Formula	Symmetry	Functional	Remark	Enthalpy of mixing ΔH$_{mix}$ from the P3m1 end members InAlN$_{2}$ and InGaN$_{2}$ [meV per atom]
Al$_{2}$GaIn$_{3}$N$_{6}$	P31m, trigonal	PBEsol+D3(BJ)	doubtful: it includes the strain energy of another functional's geometry	-2.157